PBEsol run on orthorhombic PtIrW2 (space group Pmm2, No. 25), (100) in-plane biaxial strain of -2.25% finished: computed band gap = 0.00 eV
PBE run on rocksalt tantalum carbide (space group Fm-3m, No. 225), (001) in-plane biaxial strain of -2.4% finished: computed band gap = 0.00 eV